First-principles data

Formula  Symmetry  Case  Method  E_strain [meV per atom]  Average in-plane stress (tensile positive) [GPa]
W2MoSi6  C222  +2.4% (100) biaxial strain  AM05  24.52  11.87